Calculated properties

| Crystal | Symmetry | Method | Reflectivity at 450 nm [%] | Reflectivity at 550 nm [%] | Reflectivity at 633 nm [%] | Reflectivity at 650 nm [%] |
|---|---|---|---|---|---|---|
| hexagonal CoTiGe | P$\bar{6}$2m | DFT (r2SCAN) | 58 | 56 | 55 | 54 |
| monoclinic In$_{4}$Mg$_{7}$Ca$_{3}$ | C2/m | DFT (r2SCAN) | 64 | 65 | 65 | 65 |
| tetragonal Cu$_{2}$SrBS$_{4}$ | I$\bar{4}$2m | DFT (r2SCAN) | 17 | 12 | 13 | 12 |
| tetragonal SnPd$_{9}$Mg$_{2}$ | I4mm | DFT (r2SCAN) | 57 | 60 | 65 | 66 |